{"formula": "Zr3O3N2", "sg": "Cm", "case": "Al on Zr's site, site 2a at 0.72 0 0.87", "xc": "DD-RSH-CAM", "remark": "further charges may be stable", "(0/-) thermodynamic transition level above the valence band edge [eV]": 0.97, "(0/-) thermodynamic transition level below the conduction band edge [eV]": 3.62}
{"formula": "Ag₂CdSiTe₄", "sg": "I-42m", "case": "F_Te center", "xc": "HSE06", "(+/0) thermodynamic transition level above the valence band edge [eV]": 1.10, "(+/0) thermodynamic transition level below the conduction band edge [eV]": 0.01}
{"formula": "Bi₂O₂(SeO₄)", "sg": "Ccce", "case": "C_O center, lattice site 16i, frac. coords [0.16, 0.18, 0.41]", "xc": "DD-RSH-CAM", "(2+/+) thermodynamic transition level above the valence band edge [eV]": 2.36, "(2+/+) thermodynamic transition level below the conduction band edge [eV]": 1.97, "(+/0) thermodynamic transition level above the valence band edge [eV]": 2.71, "(+/0) thermodynamic transition level below the conduction band edge [eV]": 1.62}
{"formula": "AgInGeTe₄", "sg": "I-4", "case": "Ge_In center", "xc": "r2SCAN+rVV10 with HSE06 band edges", "(+/0) thermodynamic transition level above the valence band edge [eV]": 0.76, "(+/0) thermodynamic transition level below the conduction band edge [eV]": 0.58, "(0/-) thermodynamic transition level above the valence band edge [eV]": 0.84, "(0/-) thermodynamic transition level below the conduction band edge [eV]": 0.51}
{"formula": "Mo2SeS3", "sg": "P3m1", "case": "Gd on Mo's site, site 1a at 0 0 0", "xc": "HSE06", "remark": "further charges may be stable; 4f levels left out", "(0/-) thermodynamic transition level above the valence band edge [eV]": 0.09, "(0/-) thermodynamic transition level below the conduction band edge [eV]": 1.08}
{"formula": "monoclinic HfO2", "sg": "P21/c", "case": "C on O's site next to interstitial Cu", "xc": "r²SCAN", "remark": "the host may rearrange around C_O–Cu_i(-3); a level of C_O–Cu_i may be missing", "(-/3-) thermodynamic transition level above the valence band edge [eV]": 4.62}
{"formula": "GaN", "case": "Nᵢ-Sc_Ga associate", "xc": "HSE06", "(2+/+) thermodynamic transition level above the valence band edge [eV]": 0.51, "(2+/+) thermodynamic transition level below the conduction band edge [eV]": 2.69, "(+/0) thermodynamic transition level above the valence band edge [eV]": 1.39, "(+/0) thermodynamic transition level below the conduction band edge [eV]": 1.81, "(0/-) thermodynamic transition level above the valence band edge [eV]": 2.40, "(0/-) thermodynamic transition level below the conduction band edge [eV]": 0.79}
{"formula": "β-Ga2O3", "sg": "C2/m", "case": "Cl on O's site next to F on O's site", "xc": "PBE0", "remark": "the host may rearrange around Cl_O–F_O(0); at or just beyond a band edge in HSE06", "(2+/0) thermodynamic transition level above the valence band edge [eV]": 4.70, "(2+/0) thermodynamic transition level below the conduction band edge [eV]": 0.21}
{"formula": "ZnTe", "sg": "F-43m", "case": "Al on Zn's site next to a vacancy of Te", "xc": "HSE06", "remark": "Al_Zn–v_Te can rearrange into a lower defect", "(3+/+) thermodynamic transition level above the valence band edge [eV]": 0.40, "(3+/+) thermodynamic transition level below the conduction band edge [eV]": 1.83}
{"formula": "Cu2BeSiS4", "sg": "I-42m", "case": "Be vacancy", "xc": "HSE06", "remark": "further charges may be stable", "(-/2-) thermodynamic transition level above the valence band edge [eV]": 0.69, "(-/2-) thermodynamic transition level below the conduction band edge [eV]": 2.03}
{"formula": "BaMgO₂", "sg": "P4/nmm", "case": "V_O center, site at 0.75 0.25 0, multiplicity 2, Wyckoff letter a", "xc": "HSE06", "remark": "further charges may be stable", "(2+/+) thermodynamic transition level above the valence band edge [eV]": 2.91, "(2+/+) thermodynamic transition level below the conduction band edge [eV]": 1.27, "(+/0) thermodynamic transition level above the valence band edge [eV]": 3.52, "(+/0) thermodynamic transition level below the conduction band edge [eV]": 0.66}
{"formula": "Cd₂GeP₄", "sg": "Pnma", "case": "C_P center, on the 8d position, fractional coordinates 0.04, 0.52, 0.67", "xc": "r2SCAN with HSE06 band edges", "(0/-) thermodynamic transition level above the valence band edge [eV]": 0.04, "(0/-) thermodynamic transition level below the conduction band edge [eV]": 1.22}
{"formula": "Rb2Hg3S4", "sg": "Ibam", "case": "F on S's site", "xc": "HSE06", "(+/-) thermodynamic transition level above the valence band edge [eV]": 1.67, "(+/-) thermodynamic transition level below the conduction band edge [eV]": 1.06}
{"formula": "Mg₆GeO₈", "sg": "Fm-3m", "case": "Cl_O center, reduced coordinates (0.23, 0, 0), position 24e", "xc": "HSE06", "remark": "further charges may be stable", "(+/-) thermodynamic transition level above the valence band edge [eV]": 5.10, "(+/-) thermodynamic transition level below the conduction band edge [eV]": 1.08}
{"formula": "CaSn2F6", "sg": "P-1", "case": "F vacancy, site 2i at 0.14 0.92 0.4", "xc": "HSE06", "(+/0) thermodynamic transition level above the valence band edge [eV]": 3.08, "(+/0) thermodynamic transition level below the conduction band edge [eV]": 1.22, "(0/-) thermodynamic transition level above the valence band edge [eV]": 3.44, "(0/-) thermodynamic transition level below the conduction band edge [eV]": 0.86}
{"formula": "Cu₂CdGeSe₃S", "sg": "Cm", "case": "Hᵢ center", "xc": "r2SCAN with HSE06 band edges", "remark": "further charges may be stable", "(+/-) thermodynamic transition level above the valence band edge [eV]": 0.92, "(+/-) thermodynamic transition level below the conduction band edge [eV]": 0.09}
{"formula": "ilmenite-type MgSiO₃", "case": "V_O center", "xc": "HSE06", "(2+/+) thermodynamic transition level above the valence band edge [eV]": 3.97, "(2+/+) thermodynamic transition level below the conduction band edge [eV]": 4.17, "(+/0) thermodynamic transition level above the valence band edge [eV]": 4.16, "(+/0) thermodynamic transition level below the conduction band edge [eV]": 3.97, "(0/-) thermodynamic transition level above the valence band edge [eV]": 7.56, "(0/-) thermodynamic transition level below the conduction band edge [eV]": 0.58}
{"formula": "chalcopyrite BeGeP₂", "case": "Co_Ge center", "xc": "r2SCAN with HSE06 band edges", "(+/0) thermodynamic transition level above the valence band edge [eV]": 0.22, "(+/0) thermodynamic transition level below the conduction band edge [eV]": 1.40, "(0/-) thermodynamic transition level above the valence band edge [eV]": 0.66, "(0/-) thermodynamic transition level below the conduction band edge [eV]": 0.96, "(-/2-) thermodynamic transition level above the valence band edge [eV]": 1.16, "(-/2-) thermodynamic transition level below the conduction band edge [eV]": 0.46}
{"formula": "Cs₂Sn(NH₂)₆", "sg": "P-3", "case": "Eu_Sn center", "xc": "r2SCAN+rVV10 with HSE06 band edges", "remark": "further charges may be stable", "(0/-) thermodynamic transition level above the valence band edge [eV]": 1.61, "(0/-) thermodynamic transition level below the conduction band edge [eV]": 2.63, "(-/2-) thermodynamic transition level above the valence band edge [eV]": 4.18, "(-/2-) thermodynamic transition level below the conduction band edge [eV]": 0.06}
{"formula": "Rb2Li14Pb3O14", "sg": "Immm", "case": "Pb vacancy, site 4i at 0 0 0.23", "xc": "r2SCAN with HSE06 band edges", "(3+/2+) thermodynamic transition level above the valence band edge [eV]": 0.07, "(3+/2+) thermodynamic transition level below the conduction band edge [eV]": 3.35, "(2+/+) thermodynamic transition level above the valence band edge [eV]": 0.97, "(2+/+) thermodynamic transition level below the conduction band edge [eV]": 2.45, "(+/0) thermodynamic transition level above the valence band edge [eV]": 1.35, "(+/0) thermodynamic transition level below the conduction band edge [eV]": 2.07}
{"formula": "α-AlF₃", "sg": "R-3c", "case": "V_Al center", "xc": "r2SCAN with HSE06 band edges", "(2-/3-) thermodynamic transition level above the valence band edge [eV]": 6.52, "(2-/3-) thermodynamic transition level below the conduction band edge [eV]": 3.99}
{"formula": "2H-MoS2", "sg": "P63/mmc", "case": "interstitial P", "xc": "r2SCAN+rVV10 with HSE06 band edges", "(0/-) thermodynamic transition level above the valence band edge [eV]": 0.09}
{"formula": "CaP₄O₁₁", "sg": "Cmce", "case": "N_O center, Wyckoff site 16g, x = 0.1, y = 0.01, z = 0.27", "xc": "HSE06", "(0/-) thermodynamic transition level above the valence band edge [eV]": 2.37, "(0/-) thermodynamic transition level below the conduction band edge [eV]": 5.03}
{"formula": "CsTmZnTe₃", "sg": "Cmcm", "case": "V_Te center, on the 8f position with (x, y, z) = (0, 0.38, 0.55)", "xc": "r2SCAN+rVV10 with HSE06 band edges", "remark": "further charges may be stable; 4f levels left out", "(2+/0) thermodynamic transition level above the valence band edge [eV]": 0.63, "(2+/0) thermodynamic transition level below the conduction band edge [eV]": 1.46}
{"formula": "ordered ZnSe₀.₂S₀.₈", "sg": "I-4m2", "case": "Seᵢ center", "xc": "HSE06", "(2+/+) thermodynamic transition level above the valence band edge [eV]": 0.52, "(2+/+) thermodynamic transition level below the conduction band edge [eV]": 2.53, "(+/0) thermodynamic transition level above the valence band edge [eV]": 0.75, "(+/0) thermodynamic transition level below the conduction band edge [eV]": 2.29}
{"formula": "monoclinic Li₃BN₂", "case": "B_N center, reduced coordinates (0.07, 0.56, 0.78), position 4e", "xc": "r2SCAN with HSE06 band edges", "(2+/+) thermodynamic transition level above the valence band edge [eV]": 0.06, "(2+/+) thermodynamic transition level below the conduction band edge [eV]": 4.64, "(+/0) thermodynamic transition level above the valence band edge [eV]": 0.98, "(+/0) thermodynamic transition level below the conduction band edge [eV]": 3.73, "(-/2-) thermodynamic transition level above the valence band edge [eV]": 3.55, "(-/2-) thermodynamic transition level below the conduction band edge [eV]": 1.15}
{"formula": "zircon-type ZrSiO₄", "case": "N_O-Al_Si associate", "xc": "PBE0", "(-/2-) thermodynamic transition level above the valence band edge [eV]": 3.51}
{"formula": "BaAlF₅", "sg": "P2₁/c", "case": "Si_Al center, reduced coordinates (0.42, 0.61, 0.65), position 4e", "xc": "HSE06", "(+/-) thermodynamic transition level above the valence band edge [eV]": 7.66, "(+/-) thermodynamic transition level below the conduction band edge [eV]": 2.01}
{"formula": "tilasite (CaMg(AsO₄)F)", "case": "V_F center", "xc": "r2SCAN with HSE06 band edges", "(+/-) thermodynamic transition level above the valence band edge [eV]": 4.11, "(+/-) thermodynamic transition level below the conduction band edge [eV]": 2.20}
{"formula": "Bi₃Ga₅O₁₂", "sg": "Ia-3d", "case": "Gaᵢ center", "xc": "DD-RSH-CAM", "(3+/+) thermodynamic transition level above the valence band edge [eV]": 3.62, "(3+/+) thermodynamic transition level below the conduction band edge [eV]": 1.53}
{"formula": "delafossite CuRhO₂", "case": "C_O center", "xc": "HSE06", "remark": "further charges may be stable", "(0/-) thermodynamic transition level above the valence band edge [eV]": 1.05, "(0/-) thermodynamic transition level below the conduction band edge [eV]": 1.21, "(-/2-) thermodynamic transition level above the valence band edge [eV]": 1.79, "(-/2-) thermodynamic transition level below the conduction band edge [eV]": 0.46}
{"formula": "YSc2In3Se6", "sg": "C2/m", "case": "Y vacancy", "xc": "r2SCAN+rVV10 with HSE06 band edges", "(0/-) thermodynamic transition level above the valence band edge [eV]": 0.00, "(0/-) thermodynamic transition level below the conduction band edge [eV]": 0.73, "(-/2-) thermodynamic transition level above the valence band edge [eV]": 0.01, "(-/2-) thermodynamic transition level below the conduction band edge [eV]": 0.72, "(2-/3-) thermodynamic transition level above the valence band edge [eV]": 0.02, "(2-/3-) thermodynamic transition level below the conduction band edge [eV]": 0.71}